Simulation summary

Calculations on the first intermediate in the aqueous cleavage of the Si-Ge bond of SiH(GeH3)(OH)-GeH3 (a cluster model of SiGe) by OH⁻ with N(CH3)4⁺ (3 further explicit waters, etchant at 1 mol/L, its parts already together, associative path; at this point: adduct) with B3LYP-D4/C-PCM yield a Si-Ge distance (bond to the leaving group) of 2.581 Å.

Calculations on an In atom (bonded to 6 O; 3.72 Å from the defect) at an O vacancy (charge 0; the missing O was bonded to 2 In and 2 Ga; nearest metals Ga at 1.6 Å, Ga at 1.7 Å, In at 2.6 Å, In at 2.8 Å and Ga at 3.4 Å) in a-In-Ga-O (cation ratio In:Ga = 2:1) with LAK on r²SCAN geometries (remark: such values missed their lab check, which had only other elements; a learned potential made the glass; includes a lasting rearrangement of the glass) yield a quadrupole coupling C_Q of ¹¹⁵In of 183 MHz.

Calculations on a Zn atom (neighbours O at 1.91, 1.95 and 1.99 Å; H at 1.71 Å; nearest metal Zn at 2.82 Å; 1.71 Å from the defect) at an O vacancy holding two H (charge 0; as two H on metals; the missing O was bonded to 4 Zn; nearest metals Zn at 1.7 Å, Zn at 2.0 Å, Zn at 2.1 Å, Zn at 2.6 Å and In at 3.1 Å) in a-In-Zn-O (cation ratio In:Zn = 1:5) with HSE06 on r²SCAN geometries (remark: such values missed their lab check; a learned potential made the glass) yield a quadrupole coupling C_Q of ⁶⁷Zn of 20.0 MHz and a field-gradient asymmetry η of 0.63.

As measured, Ga2O3 (C2/m) has a defect level below the conduction band of 2.25 eV (single crystal, for Ir, deep donor, Ir3+/Ir4+, Ga(II) site, optical threshold, photoinduced IR absorption). With G0W0 from r²SCAN + r²SCAN relaxation energies, we obtain for the point defect Ir$_{\mathrm{Ga}}$ in alpha-Ga$_{2}$O$_{3}$ (R$\bar{3}$c, no. 167) (remark: spin-orbit coupling matters here, and is left out; less sure for a partly filled d or f shell; the host's gap may be too narrow; not converged with the cell's size; not checked against measurements) a transition level above valence band (+1/0) of 2.69 eV.

With r²SCAN+rVV10//rev-vdW-DF2, we obtain for CHCHCHC(ads) → CHCHC(ads) + CH(ads) on Al/Cu-terminated θ CuAl$_{2}$(101) (remark: not checked against measurements) a reaction energy (each species adsorbed separately) of 0.25 eV.

With HSE06 ΔSCF on r²SCAN+rVV10 geometries, we obtain for an F atom (bonded to C, and to Hf of the surface) of intact adsorbed hexafluoroacetylacetone (enol) on bare, unpassivated (001) surface of the monoclinic polymorph of HfO$_{2}$ (adsorbate coverage of 0.95 per nm²) (remark: its lab check passed, but had no case like this; the surface is metastable, as it has a lower form; at best metastable, as a reacted form is lower; a bond of the surface opens) a core-level F 1s binding energy (from the vacuum level of the adsorbate-free surface, calibrated to one measured line) of 693.94 eV.

Calculations on the surface reaction Al(C$_{2}$H$_{5}$)* + H* = Al* + C$_{2}$H$_{6}$* on the Al/Ru-terminated (110) facet of RuAl with RPBE//rev-vdW-DF2 yield an activation barrier from the separately adsorbed reactants of 1.94 eV.

With DFT-r2SCAN, we obtain for an O atom (bonded to 3 In and 1 Ga at 1.93 to 2.35 Å) in a-In-Ga-O (cation ratio In:Ga = 1:2) (defect-free, melt-quenched sample 3) (remark: such values missed their lab check; a learned potential made the glass; the sign means little, as η is near 1) a quadrupole coupling C_Q of ¹⁷O of 1.30 MHz and a field-gradient asymmetry η of 0.94.

With RPBE//rev-vdW-DF2, we obtain for the reaction Al(acac)Cl2* → Al(acac)Cl* + Cl* on Al/Cu-terminated η2-CuAl(001) (axes b < c < a) (acac: acetylacetonate) (remark: this method puts whole depositions too far uphill) a reaction energy (each species adsorbed separately) of -0.47 eV.

With r²SCAN+rVV10//rev-vdW-DF2, we obtain for Ti(CH$_{3}$)Cl$_{3}$(ads) on C54-TiSi$_{2}$(111) (Si-term., 5.9 I/nm² preadsorbed) (lateral cell area: 1.36 nm²) (remark: the layer has a lower arrangement that the search missed; a rough estimate, and no saddle; the path's top lies elsewhere) an energy to press the molecule through the layer, relative to the gas of 0.67 eV.

Calculations on a complex of Cl substituting for C and vanadium substituting for Si in 4H-SiC (4H polytype, charge +1, spin 3/2, on the quasi-cubic site of C and the quasi-cubic site of Si, about Cs symmetry, nucleus: Si with 4 C at 1.85 to 1.93 Å, 2.69 Å from the atom with the most spin) with PBEsol on HSE06 geometries (remark: the isotropic part lacks core polarization) yield an isotropic ²⁹Si hyperfine coupling a of -13.3 MHz and an axial ²⁹Si hyperfine coupling b (A∥ = a + 2b) of -0.47 MHz.

Calculations on gaseous NF2Br (name: bromodifluoroamine) with binary-encounter-Bethe (BEB) theory on Hartree-Fock orbitals with an ωB97M-V threshold (remark: this method missed its lab check) yield a peak total electron-impact ionization cross section of 6.86 Å².